First-principles data

crystal, symmetry, case, method, remark, VBM depth below vacuum [eV], expt.
CdZnTe2, P3m1, "(11-20) surface, 6.6 Å film", PBE, -, 5.46, -
HgTe, -, "(110) film, about 7 Å thick, with S for the outermost Te", HSE06@PBE, -, 6.00, -
GeSiO4, P2/c, "(001) surface, 4.7 Å film", r²SCAN, -, 8.33, -
ordered W0.5Mo0.5O3, "Amm2, orthorhombic", "two-dimensional (2D) nanosheet, 1-layer", HSE06, doubtful, 9.09, -
(11-20) ordered Cd0.5Zn0.5Se0.5Te0.5 surface, "R3m, rhombohedral", 6.6 Å slab, HSE06@PBE, -, 6.00, -
(1 0 1) ordered Ba0.5Sr0.5Cl2 surface, "P4/mmm, tetragonal", 16.3 Å slab, PBEsol+D3, -, 6.97, -
(1 1 0) zinc-blende AlSb surface, -, 13.2 Å slab, PBEsol+D3, -, 4.71, "ionisation energy = 5.22 eV (single crystal, (110) face, 2e+17 carriers per cm³, 300 K, p-type, photoemission threshold)"
(1 0 0) NaAlGe surface, "P4/nmm, tetragonal", 4.2 Å slab, PBE, -, 3.13, -
(1 0 0) ZnSb2O6 surface, "P4_2/mnm, tetragonal", 9.4 Å slab, PBEsol, -, 8.07, -
ordered Sn0.5Ge0.5S0.5Se0.5, -, two-dimensional (2D) nanosheet, rev-vdW-DF2, doubtful, 4.64, -
CdBiO2Cl, P21/m, "sheet, 1 layer", LDA, -, 7.14, -
(0 0 1) rock-salt PbTe surface, -, 9.7 Å slab, HSE06, -, 4.73, PbTe (Fm-3m): ionisation energy = 5 eV (photoemission threshold)
GaAs, -, "(110) slab, thickness of about 8 Å, with substitution of the outermost As by N", PBE, -, 4.94, -
(11-20) ordered Si0.5Ge0.5 surface, "R-3m, rhombohedral", "slab thickness 7.9 Å, H-passivated", HSE06@PBE, -, 4.93, -
(10-10) hexagonal ZnTe surface, "P6_3mc, hexagonal", 14.8 Å slab, HSE06@PBE, -, 5.60, "ZnTe (cubic): ionisation energy = 5.76 eV (298 K, photoelectric threshold)"
low cristobalite (SiO2), -, "(1 0 0) face, 5.0 Å slab", HSE06, -, 9.88, SiO2 (amorphous): ionisation energy = 9.4 eV
WSSe, "P-3m1, trigonal", "two-dimensional (2D) nanosheet, layer count 4", PBE+D3(BJ), -, 4.44, -
(1 0 0) ZnO surface, "P4_2/mnm, tetragonal", 8.3 Å slab, PBE, -, 5.58, "ZnO (P63mc): ionisation energy = 7.3 eV (n-type, photoelectric emission)"
(1 1 0) CsKSe surface, "F-43m, cubic", 14.2 Å slab, PBEsol, -, 3.37, -
alpha-Hg2MoO4, -, "two-dimensional (2D) nanosheet, 1-layer", r²SCAN+rVV10, -, 7.31, -
(11-20) ordered PbS0.5Se0.5 surface, "R-3m, rhombohedral", 8.5 Å slab, LAK, -, 4.82, -
(0 1 0) ordered AlP0.5As0.25Sb0.25 surface, "Cm, monoclinic", 10.1 Å slab, PBE+D3(BJ), -, 5.23, -
(0 0 1) ST12 Ge surface, -, "slab thickness 9.0 Å, H-passivated", HSE06, -, 5.44, -
(11-20) ordered Mg0.5Zn0.5Se surface, "R3m, rhombohedral", 10.2 Å slab, WC, -, 5.91, -